At the r2SCAN, initial state alone level, Pt2In3 [P-3m1] (element: Pt) shows a mean initial-state estimate of the Pt 4f7/2 binding energy of 71.15 eV and a range of the initial-state estimates of Pt 4f7/2 over the sites of 0.00 eV.